Q: What does binary-encounter-Bethe (BEB) theory on G0W0 levels//ωB97X-D3(BJ) give for gaseous MoF5(NHMe) (name: pentafluoro(methylamido)molybdenum) (remark: not checked against measurements)?
A: The total electron impact ionisation cross-section at 100 eV is 15.1 Å², the total electron impact ionisation cross-section at 200 eV is 13.5 Å², the total electron impact ionisation cross-section at 500 eV is 8.75 Å² and the total electron impact ionisation cross-section at 1000 eV is 5.52 Å².

Task: estimate the binary-encounter-Bethe (BEB) theory on G0W0 levels//ωB97X-D3(BJ) result for gaseous ReO3 (name: rhenium trioxide) (remark: not checked against measurements).
Answer: total electron impact ionisation cross-section at 100 eV 8.88 Å², total electron impact ionisation cross-section at 200 eV 7.66 Å², total electron impact ionisation cross-section at 500 eV 4.82 Å² and total electron impact ionisation cross-section at 1000 eV 3.01 Å²

Task: estimate the binary-encounter-Bethe (BEB) theory on G0W0 levels//ωB97X-D3(BJ) result for gaseous BH3(AsH3) (name: (arsine)trihydridoboron) (remark: not checked against measurements).
Answer: total electron impact ionisation cross-section at 100 eV 8.07 Å², total electron impact ionisation cross-section at 200 eV 5.98 Å², total electron impact ionisation cross-section at 500 eV 3.32 Å² and total electron impact ionisation cross-section at 1000 eV 1.97 Å²

Task: estimate the binary-encounter-Bethe (BEB) theory on G0W0 levels//ωB97X-D3(BJ) result for gaseous NbOBr3 (name: tribromooxoniobium) (remark: not checked against measurements).
Answer: total electron impact ionisation cross-section at 100 eV 17.0 Å², total electron impact ionisation cross-section at 200 eV 13.2 Å², total electron impact ionisation cross-section at 500 eV 7.58 Å² and total electron impact ionisation cross-section at 1000 eV 4.56 Å²